According to r²SCAN+rVV10, Ti2CuH2 (I4/mmm) has an average volume per atom of 9.9 Å3/atom.
According to PET-OMat-S (machine-learned potential), HfNb2Si2 (P4/mbm) has an average volume per atom of 16.6 Å3/atom.